Simulation summary

Task: estimate the r²SCAN result for the InAl$_{2}$NAs$_{2}$ (010) surface (#8) (7.5 Å thin film).
Answer: electron affinity (EA) 3.76 eV

Q: What does GGA-PBEsol give for a Va$_\text{Ge}^{0}$ center in CrRuFeGe (#160) (32 atoms per supercell)?
A: The average outward displacement of the defect's nearest neighbors is -0.048 Å and the largest displacement magnitude among host-lattice atoms is 0.077 Å.

Task: estimate the r²SCAN result for YAuIn (P31m).
Answer: a-axis lattice constant 7.674 Å and unit-cell edge length c 4.026 Å

Task: estimate the HSE result for a Na$_\text{Si}$ center in 1T-silicon ditelluride (#164) (on 1 of 9 sublattice sites).
Answer: density of states within about 0.4 eV of the Fermi energy 0.336 states/eV per atom

Task: estimate the GGA-PBEsol result for N substituting for O (site 2 of 3) in KLaTi2O6 (P4/mmm) (8.33% N).
Answer: theoretical largest energy gap near the Fermi level 0.987 eV and theoretical HOMO-LUMO energy gap ΔE$_{HL}$ 0.000 eV

Q: What does OFR2 give for the SrRh$_{2}$As$_{2}$ (101) surface (#139) (19.1 Å thin film) (remark: doubtful: it includes the strain energy of another functional's geometry)?
A: The specific surface energy is 0.93 J/m².

Task: estimate the r²SCAN result for the Au$_{2}$Cu (010) surface (#62) (4.0 Å thin film) (remark: doubtful: it includes the strain energy of another functional's geometry).
Answer: specific surface energy 1.17 J/m²

Q: What does DFT-LDA give for La$_{3}$Rh$_{2}$NiSn$_{3}$ (#189)?
A: The theoretical energy band gap is 0.00 eV.